First-principles data

| Compound | Symmetry | System | Functional | Remark | Result |
|---|---|---|---|---|---|
| rhombohedral ordered Sn0.25Si0.75 | R3m | - | GFN1-xTB (tight binding) | - | volume per atom 24.1 Å^3/atom |
| orthorhombic O5TiW | Pmc21 | - | DFT-PBE | - | length of lattice vector a 3.493 angstrom; b-axis lattice constant 5.573 angstrom; lattice parameter c 11.92 angstrom; ρ 4.460 g/cm^3; nearest-neighbor distance averaged over all atoms 1.818 angstrom |
| orthorhombic GeInPd2 | C222 | - | DFT-PBEsol | - | ρ 9.799 g/cm^3; nearest-neighbor distance averaged over all atoms 2.605 angstrom; length of lattice vector a 2.987 angstrom; b-axis lattice constant 8.576 angstrom; lattice parameter c 5.295 angstrom; average of the 4 shortest interatomic distances from the In site 2.678 angstrom |
| orthorhombic CaCo2O4 | Cmcm | - | DFT (r2SCAN) | - | ρ 5.548 g/cm^3; nearest-neighbor distance averaged over all atoms 1.962 angstrom; length of lattice vector a 2.923 angstrom; b-axis lattice constant 9.433 angstrom; lattice parameter c 9.634 angstrom; minimum distance from Co to any other atom 1.888 angstrom |
| hexagonal AlC2GeHf4 | P-6m2 | - | SevenNet-l3i5 (machine-learned potential) | without LO-TO splitting | highest phonon wavenumber at q = 0 (without LO–TO splitting) 511 cm-1 |
| Bi2S3 | - | sheet, -1% biaxial strain in its plane | DFT (r2SCAN) | - | electron effective mass 0.32 m_e |
| L12 Pt3Zn | Pm-3m | - | SCAN | - | electronic density of states near the Fermi level (within about 0.2 eV) 0.694 states/eV per atom |
| InB2N3 | Cm | - | HSE03 | - | computed band gap 3.32 eV |
| orthorhombic Co3Fe | Cmmm | (001)-plane biaxial strain: -1.2% | DFT-PBEsol | - | mean carrier speed at the Fermi energy 3.095 10⁵ m/s; largest on-site spin moment 2.469 Bohr magnetons; total energy per atom referenced to zero strain 4.447 meV/atom; average in-plane stress (tensile positive) -5.593 GPa |
| tetragonal O6OsTc | P4/mmm | - | LAK | doubtful: it includes the strain energy of another functional's geometry | heat of formation -1.32 eV/atom |
| TaMoS4 | - | sheet, +1% uniaxial strain in its plane, at right angles to a shortest lattice vector | DFT-PBEsol | - | in-plane lateral strain -0.253 % |
| orthorhombic PdPtSi2 | Pmc21 | - | SCAN | - | electronic density of states near the Fermi level (within about 0.2 eV) 0.241 states/eV per atom |
| rhombohedral IrMo | R-3m | - | DFT-PBE | - | heat of formation -0.13 eV/atom |
| orthorhombic Hf2KO6Sc | Amm2 | - | DFT (r2SCAN) | - | computed band gap 3.92 eV |
| hexagonal Al2O5Zn2 | P63/mmc | (10-10)-plane biaxial strain: -1% | rigid-ion Morse (force field) | - | total energy per atom referenced to zero strain 1.165 meV/atom; average in-plane stress (tensile positive) -1.841 GPa |
| Bi2Os2O7 | Fd-3m | +1.5% biaxial strain in the (001) plane | DFT-PBEsol | - | total energy per atom referenced to zero strain 5.020 meV/atom; average in-plane stress (tensile positive) 4.486 GPa |
| monoclinic Li4O6SbY | C2 | - | DFT-PBEsol | - | ρ 4.522 g/cm^3; nearest-neighbor distance averaged over all atoms 2.043 angstrom; length of lattice vector a 5.353 angstrom; b-axis lattice constant 9.154 angstrom; lattice parameter c 5.384 angstrom; β angle of the conventional unit cell 111.4 deg |
| Sn2SSe3 | P-6m2 | on the lattice of W2SSe3 | DFT (LDA) | doubtful | electronic density of states near the Fermi level (within about 0.4 eV) 0.594 states/eV per atom |
| cubic CoCu8Ni3 | Pm-3m | (110)-plane biaxial strain: -2.4% | DFT-PBE | - | ρ 7.512 g/cm^3; nearest-neighbor distance averaged over all atoms 2.355 angstrom; min. Co–1NN distance 2.366 angstrom; longest Co bond length in the first coordination shell 2.399 angstrom; out-of-plane strain normal to (110) 3.445 % |
| NaP | P4/mmm | - | DFT-PBEsol | - | incompressibility 52 GPa |
| In2GaAl2P5 | Cm | - | PET-MAD-S 1.6 (machine-learned potential) | - | Debye temperature from elastic wave velocities 381.4 K |
| monoclinic F4OTlV | P21/c | - | PBE+U | - | heat of formation -2.65 eV/atom |
| rhombohedral AlAs4Ga6P3 | R3m | - | GFN1-xTB (tight binding) | - | incompressibility 63 GPa |
| orthorhombic CuK2Sb | Cmcm | (001)-plane biaxial strain: -2% | PBE0 | - | computed minimum vertical band gap 2.607 eV |